First-principles data

compound & space group & functional & result \\
\hline
C5H9NO3 & P21/c & r2SCAN+rVV10 & per-atom electron population of the occupied N(2p) states 3.9; centre of gravity of the occupied N 2p states with respect to the top of the valence band -4.92 eV \\
Dy12Re5C15 & P-62m & r2SCAN & per-atom electron population of the occupied Dy(5d) states 2.0; occupied Dy 5d band centre relative to E$_F$ -3.40 eV; per-atom electron population of the occupied Re(5d) states 5.6; occupied Re 5d band centre relative to E$_F$ -3.59 eV; per-atom electron population of the occupied C(2p) states 3.2; occupied C 2p band centre relative to E$_F$ -3.91 eV \\
LiLa$_2$Ir$_4$Ge$_3$ & P$\bar{4}$m2, tetragonal & r2SCAN & per-atom electron population of the occupied Ge(4s) states 1.4; occupied Ge 4s band centre relative to E$_F$ -9.52 eV; per-atom electron population of the occupied Ge(4p) states 2.8; occupied Ge 4p band centre relative to E$_F$ -3.96 eV \\
Mo$_3$Mn$_3$Si$_2$ & R32, rhombohedral & r2SCAN & per-atom electron population of the occupied Mo(4d) states 5.4; occupied Mo 4d band centre relative to E$_F$ -2.89 eV; per-atom electron population of the occupied Mn(3d) states 5.8; occupied Mn 3d band centre relative to E$_F$ -2.56 eV; per-atom electron population of the occupied Si(3p) states 3.0; occupied Si 3p band centre relative to E$_F$ -4.24 eV \\